{"formula": "PtIrSi2", "sg": "P21/m", "case": "(001) in-plane biaxial strain of -2.4%", "xc": "PET-OMat-S (machine-learned potential)", "volume [A^3/atom]": 14.6}
{"formula": "HgCdAsI", "sg": "R3m", "case": "(11-20) in-plane biaxial strain of +1.5%", "xc": "MACE-MPA-0 (machine-learned potential)", "volume [A^3/atom]": 35.6}
{"formula": "Sn2CO2", "sg": "I-4m2", "xc": "MACE-MPA-0+D3(BJ) (machine-learned potential)", "volume [A^3/atom]": 14.8}
{"formula": "B1 GaSb", "xc": "LDA", "volume [A^3/atom]": 23.0}
{"formula": "In2TeS", "sg": "Fmmm", "xc": "rSCAN", "volume [A^3/atom]": 30.2}
{"formula": "SnGeO4", "sg": "P321", "xc": "GGA-PBEsol", "volume [A^3/atom]": 20.4}
{"formula": "Hf3P2S3", "sg": "P-62m", "case": "+3.6% uniaxial strain along [11-20]", "xc": "SevenNet-l3i5 (machine-learned potential)", "volume [A^3/atom]": 19.6}
{"formula": "SnSiTe", "sg": "P4/nmm", "case": "(001) in-plane biaxial strain of +2.4%", "xc": "rVV10", "volume [A^3/atom]": 27.3}